DFT results

Formula, Symmetry, Case, Theory, Remark, Result
titanium zinc nitride Ti3Zn2N, #213, "(001) face, t_film = 8.4 Å", r2SCAN, -, surface energy 2.25 J/m2
(010) ordered Sn0.25Ge0.75Se0.75Te0.25 surface, #8, t_film = 10.1 Å, TASK, -, EA 3.62 eV
titanium aluminum oxide Ti6Al2O, #164, "(0001) face, t_film = 13.9 Å", r2SCAN, -, calculated Eg 0.00 eV
HfZr2Ag intermetallic, #123, -, r2SCAN, -, cell length a 3.179 Å; cell length c 8.459 Å; crystal density 9.104 g/cm³; mean nearest-neighbour (NN) spacing 3.063 Å; separation of the closest pair of atoms 3.039 Å
Cu2GeSeTe2, #36, "neutral Ge antisite on the Se site (Ge_{Se}), cell size N_atoms = 36", r2SCAN, -, mean radial shift ⟨Δr⟩ of the defect's first neighbours (negative if inward) -0.035 Å; largest atomic shift in the host crystal 0.205 Å
In4P3As, I212121, "S substituting for As, 1 in 4", PBEsol, -, calculated largest eigenvalue gap in the neighborhood of the Fermi level 0.233 eV; calculated energy gap between occupied and unoccupied states 0.000 eV
NiCu intermetallic, #62, "(100) face, t_film = 7.0 Å", PBEsol, -, surface energy 2.27 J/m2
MnCo5Ga4 intermetallic, #123, "(110) face, t_film = 8.0 Å", HSE06, doubtful: it includes the strain energy of another functional's geometry, surface energy 0.97 J/m2
yttrium manganese aluminum silicide Y3MnAl3Si2, #189, -, LDA, not the ground state, net magnetic moment μ 0.18 Bohr magnetons per atom
Zr3Ir2RhAl3, P-62m, "(10-10) surface, 18.3 Å film", HSE06, -, work function Φ 3.99 eV
IrNi intermetallic, #141, "(001) face, t_film = 11.2 Å", LDA, -, work function Φ 5.26 eV
(11-20) ordered Hf0.5Zr0.25Ti0.25N surface, #166, t_film = 7.9 Å, PBEsol+DMFT, -, calculated Eg 0.00 eV
InGa3S4, R3m, -, DD-RSH-CAM, -, calculated largest eigenvalue gap in the neighborhood of the Fermi level 2.540 eV; calculated energy gap between occupied and unoccupied states 2.540 eV
barium calcium magnesium selenide BaCa2MgSe4, #63, "I substituting for Se (I_{Se}) (next to 4 Ca), sublattice concentration 1/16", r²SCAN+SOC, doubtful: it includes the strain energy of another functional's geometry, substitutional energy 1.40 eV
ordered TiTa0.5Nb0.5Al5Hg, #25, pair in the far arrangement, optB88-vdW, -, average DOS within approximately ±0.4 eV of the Fermi level 0.503 states/eV per atom
cesium lutetium bromide CsLu2Br7, #65, -, PBEsol, -, effective mass of electrons 0.78 mₑ
MnPd3Ga2 intermetallic, #123, "(110) face, t_film = 6.6 Å", HSE06, -, calculated Eg 0.00 eV
scandium bismuth sulfide ScBiS2, #15, -, HSE06, -, calculated Eg 0.00 eV
ordered In0.5Al0.5Cl3, -, "Se substituting for Cl (Se_{Cl}) in a sheet, sublattice concentration 1/24", PBEsol, -, total magnetization of the cell 1 μB; max. atomic spin moment ms 0.595 μB
MgZn5S3Se3, #6, "P substituting for S (P_{S}) (site 1 of 3), sublattice concentration 1/6", HSE06, -, calculated largest eigenvalue gap in the neighborhood of the Fermi level 2.231 eV; calculated energy gap between occupied and unoccupied states 0.000 eV
(11-20) ordered Ga0.2Al0.8P0.4As0.6 surface, #160, t_film = 4.0 Å, HSE06, -, EA 3.51 eV
ordered Ba0.5Ca0.5ZnGa, #164, "neutral Zn vacancy defect (Vac_{Zn}), 24 atoms per supercell, pure elements as reference", r²SCAN-L, doubtful: it includes the strain energy of another functional's geometry, formation enthalpy 1.15 eV
Bi3Te2S, P-3m1, "Ru substituting for Bi (next to 3 S), 1 in 18", PET-OMAD-S (machine-learned potential), doubtful: it includes the strain energy of another functional's geometry, substitutional energy 0.77 eV
(0001) dilanthanum triselenide surface, #167, t_film = 13.0 Å, HSE06, -, surface energy 0.26 J/m2